Computed values

Ca-Ag-Ga compound CaAg₃Ga₂ (Cmmm, no. 65), +1% biaxial strain in the (001) plane by HSE => computed band-gap energy 0.00 eV